Q: What does PBEsol give for Hf2TiN in Immm?
A: The bulk modulus K is 165 GPa.

Q: What does PET-OMAD-S (machine-learned potential) give for La3Rh2In3 in C2/m?
A: The bulk modulus K is 67 GPa.

Task: estimate the LDA result for body-centered cubic niobium.
Answer: bulk modulus K 194 GPa
When Nb (Im-3m) is measured, the bulk modulus is 171 GPa (bcc).

Task: estimate the EAM (force field) result for Ta5Pt in Cmmm.
Answer: bulk modulus K 190 GPa

Task: estimate the PBEsol result for FeNi5Ga2 in I4/mmm.
Answer: bulk modulus K 198 GPa

Q: What does MACE-MPA-0+D3(BJ) (machine-learned potential) give for Cs8K2Cu2O4TeS in I4/mmm?
A: The bulk modulus K is 23 GPa.

Task: estimate the HSE06 result for TaNbO5 in Cm.
Answer: bulk modulus K 70 GPa

Task: estimate the PBEsol result for InVO4 in Cmcm.
Answer: bulk modulus K 82 GPa
As measured, it has a bulk modulus of 69 GPa (CrVO4-type).